Task: estimate the scalar-relativistic MP2 result for the Ta–Hg pair (neutral atoms, isolated) (collision treated classically, repulsive wall only, lowest state found, as a function of relative translational energy) (remark: not checked against measurements; less sure, as one determinant describes the pair poorly).
Answer: momentum-transfer cross section at 100 eV 5.64 Å² and momentum-transfer cross section at 300 eV 3.72 Å²